When BaNiCr2O8 (R-3) is calculated with HSE, the calculated Eg is 3.7 eV. We ran r2SCAN+rVV10 on K2HgPaI6 (R3) and found that its calculated Eg is 1.1 eV. We ran HSE on ordered In0.5Al0.5F3 (C2/m) and found that its calculated Eg is 7.3 eV. When RbCdScSe3 (P21/m) is calculated with HSE, the calculated Eg is 2.7 eV. When Ca2CeHfAs4 (P2/m) is calculated with HSE, the calculated Eg is 0.4 eV. We ran r²SCAN on MnNiAl12 (Amm2) and found that its calculated Eg is 0.0 eV. When Mg2Cu6As5 (I4/mmm) is calculated with r²SCAN, the calculated Eg is 0.0 eV. When AgMn7O12 (Im-3) is calculated with r2SCAN+U, the calculated Eg is 0.0 eV. We ran HSE on K2LiPuBr6 (P21/c) and found that its calculated Eg is 3.4 eV. When SrPtAl2 (Cmcm) is calculated with r²SCAN, the calculated Eg is 0.0 eV. We ran HSE on HfZrRh2Sb2 (R3m) and found that its calculated Eg is 1.5 eV. When Sm3NS3 (Pnma) is calculated with HSE (remark: 4f levels left out), the calculated Eg is 2.1 eV. When NaPb2PuCl8 (P2/m) is calculated with HSE, the calculated Eg is 3.4 eV. We ran r2SCAN+rVV10 on RbGdTeS (R3m) and found that its calculated Eg is 1.6 eV. We ran HSE on Rb2CeZn3F12 (R-3m) and found that its calculated Eg is 2.4 eV. When CaErO(BO3) (Pnma) is calculated with HSE (remark: 4f levels left out), the calculated Eg is 6.1 eV.